1. substitutional Ga at a top-layer Si site of the Si-terminated PtSi(011) surface, axes b < a < c: rev-vdW-DF2 (remark: this method missed its lab check on pure metals) substitution energy (Ga taken from gaseous GaH3 minus 3/2 H2, Si returned to solid Si) -1.82 eV, segregation energy (from the like site 5.1 Å deep, negative if this site is favored) -0.11 eV
2. a-SiO₂ with a surface OH coverage of 4.1 per nm², reaction O-H* + Ru(EtCp)2 → O-Ru(EtCp)* + EtCpH (Ru(EtCp)2 = bis(ethylcyclopentadienyl)ruthenium) at a full inhibitor layer of butyltrihydroxysilane (bound by Si(nBu)(OH)3 + H* → SiC4H11O2* + H2O; 2.8 per nm²), less one molecule per cell,, 1.45 nm² cell: r²SCAN+rVV10 (remark: an unconfirmed saddle; one patch of a glass that a learned potential made; the slab has a lower form) Bader charge of the reacting O atom at the transition state -1.46 e, Bader charge of the reacting H atom at the transition state 0.45 e, Bader charge of the reacting Ru atom at the transition state 0.78 e, Bader charge of the reacting C atom at the transition state -0.20 e
3. V_O near the a-HfO₂/a-InGaZnO₄ interface, 0.7 Å into the amorphous InGaZnO4 from interface 1, at a site bonded to 1 Hf + 1 In + 1 Zn: HISS (remark: one site in one model; the glass itself may hold the carrier; a nearby site is lower; a lower state of another sort isn't counted; a lower structure may be missing; the same calculation in HSE06 missed its lab check) transition level above valence band of amorphous InGaZnO4 (+2/0) 3.10 eV
4. the gas-phase dissociative ionization e⁻ + GeOBr2 → GeBr2 + O⁺ + 2 e⁻: CCSD(T)//ωB97X-D3(BJ) (remark: not checked against measurements) thermochemical threshold energy at 0 K 17.02 eV
5. zinc-blende Ge₀.₅Si₀.₅ (F4̄3m, #216), germanium-site gold, ordered model, charge -1, no free-carrier scattering, 1e20 defects/cm³: r²SCAN + T-matrix and Boltzmann transport (remark: this method missed its lab check on dopants that give free carriers; rough, as its electronic state depends on the k-points; the real, disordered material conducts heat much less well; sensitive to a small gap between the defect's levels) mean phonon-defect scattering rate from the mass change alone (0.5 THz) 0.030 ns⁻¹, mean phonon-defect scattering rate from the mass change alone (1 THz) 0.65 ns⁻¹, mean phonon-defect scattering rate from the mass change alone (1.5 THz) 6.2 ns⁻¹, mean phonon-defect scattering rate from the mass change alone (2 THz) 83 ns⁻¹, mean phonon-defect scattering rate from the mass change alone (3 THz) 56 ns⁻¹, mean phonon-defect scattering rate from the mass change alone (4 THz) 38 ns⁻¹
6. Cr3Si (Pm-3n), randomly placed Si vacancies, 6.2 per 100 lattice sites, or 25% of the Si sites: LDA on PBEsol geometries density of states at the Fermi level 0.65 states/(eV atom)
7. Hf(OEt)4 adsorbed on W(110), with half a layer of O in threefold hollows (2×1), coverage 0.59 per nm², intact: r²SCAN+rVV10 shortest bond from adsorbate Hf to surface O 2.16 Å, shortest bond from adsorbate O to surface W 2.07 Å, largest change in Hf-O bond length on adsorption 0.279 Å, largest change in C-O bond length on adsorption 0.047 Å, largest change in C-H bond length on adsorption 0.010 Å
8. hydroxylated wurtzite ZnO(0001), with 5.6 bridging OH per nm², reaction O-H* + AlCl3 → O-AlCl2* + HCl (first ligand exchange), 1.08 nm² cell: r²SCAN+rVV10 (remark: not checked against measurements; the polar slab has an unscreened field) reaction energy (from the separated reactants to the separated products) -2.20 eV, reaction energy (from the separated reactants to the separated products, at the best site found) -2.29 eV, reaction energy (from the separated reactants to the adsorbed products, before desorption) -2.67 eV, desorption energy of the gaseous product 0.48 eV
9. bare (100) face of TiN vs. amorphous Al₂O₃ with 7.2 OH per nm², initial uptake of Mo(C6H6)2 after the inhibitor acetic acid (100 Pa; a layer with a one-molecule gap in each cell wherever it stays), precursor at 10 Pa: transition-state theory on optB88-vdW//r²SCAN+rVV10 (no better than guessing on published processes) (remark: r2SCAN+rVV10 missed its lab check on sticking probabilities; first steps on ideal surfaces, not a film's selectivity; one patch of a glass that a learned potential made; the slab has a lower form; this approach missed its lab check on selectivity; uptake on Al2O3 is rough; uptake on TiN(100) is rough) log10 of the uptake rate on TiN(100) over that on Al2O3 (250 °C) -7.5, log10 of the uptake rate on TiN(100) over that on Al2O3 (350 °C) -6.3
10. breaking of the silicon-silicon bond in Si(OH)₃-SiH₃ (a molecular model of silicon) by H₃PO₄ under aqueous conditions, 3 further explicit waters, etchant at 1 mol/L, associative path: LC-ωPBE-D3(BJ)/SMD//B3LYP-D4 (remark: this method missed its lab check; the change with temperature is unreliable) log10 of the Eyring rate per bond in s⁻¹ (80 °C, 1 mol/L of etchant) -5.7, log10 of the Eyring rate per bond in s⁻¹ (160 °C, 1 mol/L of etchant) -4.2
11. interstitial Cu in a-SiOₓ with stoichiometry parameter x = 1.5, mean over cells' lowest sites: r²SCAN+rVV10 on r²SCAN geometries (remark: not checked against measurements; the glass is a bond-switching model) transition level above valence band (+1/0) 1.59 eV, transition level above valence band (0/-1) 2.06 eV
12. reaction Mo(CH3)Cp2Cl* + H* → MoCp2Cl* + CH4* on Mo(110): rev-vdW-DF2 (remark: the barrier may be far too high, as the path may not begin at the reactant's lowest pose) Mo-C distance in the transition state (breaking bond) 2.30 Å, C-H distance in the transition state (forming bond) 1.49 Å, magnitude of the transition state's imaginary frequency (rigid slab) 1111 cm-1, net Bader charge on the adsorbate in the transition state -2.40 e, zero-point correction to the forward barrier 0.01 eV
13. elementary step SiHBr₃* → SiBr₃* + H* over the silicon-terminated (021) facet of C49-phase TiSi₂ (axis convention a < c < b): harmonic transition-state theory on rev-vdW-DF2 (remark: this method missed its lab check on barriers) log10 of the forward rate constant in s⁻¹ (200 °C) 11.6, log10 of the forward rate constant in s⁻¹ (300 °C) 11.8, log10 of the forward rate constant in s⁻¹ (400 °C) 11.9, log10 of the backward rate constant in s⁻¹ (300 °C, per site at unit coverages) 3.3, log10 of the reaction probability per collision from the gas (300 °C) -1.7
14. Rh(PF₃) adsorbed on Si-terminated MnP-type RhSi(011) (axes b < a < c): rev-vdW-DF2 shortest bond from adsorbate Rh to surface Si 2.27 Å, shortest bond from adsorbate Rh to surface Rh 2.70 Å, Rh-P bond length within the adsorbate 2.17 Å, longest F-P bond length within the adsorbate 1.59 Å
15. charge-compensated Mg-doped tetragonal Hf₀.₅Zr₀.₅O₂ (P42/nmc) with Mg on 3.12% of cation sites and vacancies on 1.56% of O sites, clamped to the polar phase's (001) plane at -2% biaxial strain, in its own lowest orientation, one quasi-random Zr16Hf15MgO63 cell: HSE06 on r²SCAN+rVV10 geometries (remark: the same calculation in r2SCAN+rVV10 missed its lab check) energy relative to the polar Pca21 film 27.8 meV per formula unit
16. low-density non-crystalline InGaZnO₄ (mass density 5.53 g/cm³), O atom (neighbours Ga at 1.85 Å (which has 4 O), Ga at 1.87 Å (4 O), Zn at 2.02 Å (4 O)), defect-free, quenched sample 2, 1 eV broadening, energy scale calibrated to ZnO's measured peak: r²SCAN with half a core hole (remark: not checked against measurements; a learned potential made the glass) peak cross-section of the O K-edge absorption (1st of 3 peaks) 1.29 Mb, peak cross-section of the O K-edge absorption (2nd of 3 peaks) 0.87 Mb, peak cross-section of the O K-edge absorption (3rd of 3 peaks) 0.51 Mb
17. gas-phase reaction MoCl5 + cyclo[NHSiH2NHSiH2] → Mo(cyclo[NSiH2NHSiH2])Cl4 + HCl, second reactant: a molecular model of a silazane ring of two Si; surface modeled: silicon nitride: PW6B95-D3(BJ)//ωB97X-D3(BJ) (remark: not checked against measurements; a structure keeps a stray imaginary mode) activation enthalpy at 298 K (from separated reactants, doublet path) -10.6 kJ/mol
18. t-HfO₂ (P42/nmc), clamped to the polar phase's (011) plane at +3% biaxial strain, in its own lowest orientation: r²SCAN+rVV10 (remark: the tetragonal cell is distorted, and is tetragonal only on average) effective coordination number of Hf 6.0, mean bond length of Hf 2.118 Å, effective coordination number of O 3.1, mean bond length of O 2.120 Å
19. GaAs (F4̄3m, #216), under a constant hydrostatic pressure of 4 GPa, in tension along [100], other stresses relaxed, stress and strain counted from the hydrostatic state: r2SCAN transverse strain (along [010], at 15% tensile strain) -3.8 %, transverse strain (along [010], at 17.5% tensile strain) -4.2 %, transverse strain (along [010], at 20% tensile strain) -4.6 %, transverse strain (along [010], at 22.5% tensile strain) -5.0 %, transverse strain (along [010], at 25% tensile strain) -5.4 %, transverse strain (along [010], at 27.5% tensile strain) -6.0 %
20. CH₂C(CH₂)N(ads) on Cu(111): RPBE//rev-vdW-DF2 (remark: the same calculation in rev-vdW-DF2 missed its lab check) formation energy (against CH4(g), NH3(g) and H2(g)) 6.19 eV
21. amorphous InGaO_x (In/Ga = 3/1), O atom (bonded to 3 In; 3.58 Å from the defect) at an O vacancy holding one H (charge -1; as H on metal; the missing O was bonded to 3 In and 1 Ga; nearest metals Ga at 1.6 Å, In at 2.3 Å, In at 2.6 Å, In at 3.0 Å and In at 3.6 Å): LAK on r²SCAN geometries (remark: such values missed their lab check; a learned potential made the glass; it may ionize in a larger cell; metals trap two of the electrons, and in HSE06 such forms are almost never as stable as charge +1; the sign means little, as η is near 1) quadrupole coupling C_Q of ¹⁷O -3.93 MHz
22. beta-Ga₂O₃ (C2/m, #12), gallium-site technetium, on the Ga site with 6 O neighbours at a mean 2.00 Å, net spin 2 μB at charge +2 and 3 μB at charge +1: r2SCAN (remark: from an extrapolated curve; such values missed their lab check) relaxation energy (charge +2, from the geometry of charge +1) 0.74 eV, Huang Rhys factor (charge +2, from the geometry of charge +1) 14
23. H₃PO₄-mediated Si–N bond cleavage in the Si(OH)₃-NH₂ cluster model of SiN_x in water, 1 further explicit water, etchant at 1 mol/L, associative path: ωB97M-V/C-PCM//B3LYP-D4 (remark: this method missed its lab check) Gibbs energy of the reactant complex relative to the separated reactants (25 °C) -10.7 kJ/mol, Gibbs energy of the first transition state relative to the separated reactants (Si-O forms, 25 °C) -1.7 kJ/mol, Gibbs energy of the intermediate relative to the separated reactants (adduct, 25 °C) -39.9 kJ/mol, Gibbs energy of the second transition state relative to the separated reactants (Si-N breaks and H transfer, 25 °C) -22.3 kJ/mol, Gibbs energy of the product complex relative to the separated reactants (25 °C) -78.5 kJ/mol
24. BPSG (Si₂₈B₆P₄O₇₅ model, Si:B:P = 14:3:2), reaction Si-O + H2 → Si-H + H-O of one molecule with one Si-O bond, lowest found in a search over such bonds: r²SCAN+rVV10 (remark: barely checked against measurements; the glass is a bond-switching model; probably about 0.2 eV too low, to judge by coupled cluster on molecules; a higher saddle may lie on the way) transition-state energy (relative to the free gas and the empty glass) 1.64 eV